First-principles data

Mg3RhAg2, (101) film, about 9 Å thick (on the ordered crystal's own axes), with Au for the outermost Ag by PBEsol -> work function 4.0 eV
Ru3CuAl2 (space group P-3m1), (10-10) surface, 3.6 Å film by HSE06 -> density of states within about 0.2 eV of the Fermi level 0.558 states/eV per atom
Mo<sub>2</sub>Ga<sub>2</sub>C (molybdenum gallium carbide) (space group P6<sub>3</sub>/mmc, hexagonal), Ge atom occupying a Ga lattice site, 1 in 16 by r²SCAN -> density of states within about 0.4 eV of the Fermi level 0.390 states/eV per atom
Ni-Au-Ag-In compound NiAuAgIn<sub>2</sub> (space group P3m1, trigonal) by MS1 (remark: doubtful: it includes the strain energy of another functional's geometry) -> formation energy -0.1 eV per atom
BaCaSnP<sub>2</sub> (barium calcium tin phosphide) (space group Cmc2<sub>1</sub>, orthorhombic) by MACE-MPA-0 (machine-learned potential) -> shear modulus (Hill average) 19.67 GPa, Young's modulus (Hill average) 51.04 GPa, highest zone-centre vibration of the computed cell 248.6 cm⁻¹, Poisson's ratio (Hill average) 0.297, longitudinal speed of sound in a polycrystal 4.054 km/s, transverse speed of sound in a polycrystal 2.178 km/s
Cd-Y-Ag compound Cd<sub>3</sub>Y<sub>4</sub>Ag (space group P4/mmm, tetragonal) by r²SCAN -> lattice constant a 3.699 Å, lattice constant c 14.90 Å, density 6.520 g/cm³, mean distance to the nearest neighbour 3.195 Å, mean distance from Cd to its 8 nearest neighbours 3.231 Å
MnIn<sub>2</sub>SnO<sub>6</sub> (manganese indium tin oxide) (space group R3, rhombohedral), neutral Mn interstitial, 40-atom cell by PBEsol -> largest shift of a host atom 0.528 Å
wurtzite magnesium telluride by PBEsol -> calculated widest gap near the Fermi level 2.388 eV, calculated gap between filled and empty levels 2.388 eV; vs experiment: band gap = 3.49 eV (β, wurtzite, direct)